Simulation summary

Ti3Ir3Al2 (R3m) was studied in PBEsol, where its magnetic moment equals 0.00 μB/atom.
Within HSE06, La3MoSi6O18 (P3) is found to have a calculated lowest direct bandgap of 3.70 eV.